First-principles data

Formula, Case, Theory, Remark, "Common logarithm of the forward rate coefficient in s⁻¹, with zero-point correction, at 125 °C", "Common logarithm of the forward rate coefficient in s⁻¹, with zero-point correction, at 400 °C"
"O3≡Si• dangling bond near the SiO2/Si0.5Ge0.5(001) interface, with the Si0.5Ge0.5 pseudomorphically strained to Si", "3.6 Å into the amorphous SiO2 from interface 2, total charge 0, reaction: Si-F + H2O → Si-OH + HF", HSE06 + transition-state theory with a kT/h prefactor, one path at one site in one model; not checked against measurements, -1.6, 4.6
regular Si-O bond near the interface of HfO2/nitrided SiO2 on Si(001), "1.4 Å into the amorphous SiO2 from interface 2, the first interface of SiO2 with HfO2, total charge 0, reaction: among the atoms of Si-O + a free H atom, a step that breaks Hf-O and Hf-O and forms Hf-O, Hf-O, Hf-O and O-H", HSE06 + transition-state theory with a kT/h prefactor, one path at one site in one model; a more direct path may be much lower; the path may cross electronic states; may include a change elsewhere in the stack; not checked against measurements, -3.1, 3.7